Calculated properties

Sb<sub>2</sub>BiPTe<sub>2</sub>Se<sub>4</sub> [Cm]
functional: rVV10
ΔE<sub>f</sub>: -0.15 eV atom⁻¹

BaSrPb<sub>2</sub>O<sub>6</sub> [I-42m]
functional: SCAN
remark: doubtful: it includes the strain energy of another functional's geometry
ΔE<sub>f</sub>: -1.91 eV atom⁻¹

L21 Co<sub>2</sub>MnTi
functional: DFT (r2SCAN)
remark: doubtful
ΔE<sub>f</sub>: -0.41 eV atom⁻¹

Cs2Li3AgCl4I2 [P1]
functional: DFT (r2SCAN)
ΔE<sub>f</sub>: -1.74 eV atom⁻¹